Simulation summary

Formula; Case; Functional; Remark; Result
the aqueous cleavage of the Hf-O bond of HfF3-OSi(OH)3 (a cluster model of a silicate of Hf) by OH⁻; 3 further explicit waters, etchant at 1 mol/L, hydrolysis; ωB97M-V/SMD//B3LYP-D4; "this method missed its lab check; the metal has fewer neighbors than in many solids, so may react far more easily than its film; the metal may hold too few waters; ωB97M-V's barriers on metals are below measured ones; forms with a further bridge, which can be much lower, were left out"; "continuum solvation part of the Gibbs energy barrier at 25 °C 11.6 kJ/mol; zero-point part of the Gibbs energy barrier at 25 °C -7.7 kJ/mol; thermal enthalpy part of the Gibbs energy barrier at 25 °C 1.3 kJ/mol; entropic (-TΔS) part of the Gibbs energy barrier at 25 °C -4.4 kJ/mol"
Si–O bond cleavage in Si(OH)3-OGa(OH)2(H2O) (gallium silicate cluster model) by HF in aqueous solution; plus 3 explicit H2O, etchant conc. 1 M, proceeding associatively; ωB97M-V/SMD//B3LYP-D4; "this method missed its lab check; the metal has fewer neighbors than in many solids, so may react far more easily than its film; the metal may hold too few waters; forms with a further bridge, which can be much lower, were left out"; "continuum solvation part of the Gibbs energy barrier at 25 °C -1.0 kJ/mol; thermal enthalpy part of the Gibbs energy barrier at 25 °C -7.1 kJ/mol; entropic (-TΔS) part of the Gibbs energy barrier at 25 °C 14.0 kJ/mol"